Simulation summary

chromic fluoride [P2$_1$/c]; r²SCAN+U; V/N 11.9 Å^3/atom
monoclinic divanadium trioxide; a test of r²SCAN+U's magnetic order (no splitting calculated); HSE06 mean altermagnetic band splitting 0.000 eV
Ti$_6$N$_5$ [C2/m]; r²SCAN; shear elastic modulus 161 GPa; Young's modulus (Y) 397 GPa
FeCo$_3$(011) surface [Immm]; r²SCAN; vacuum work function 4.45 eV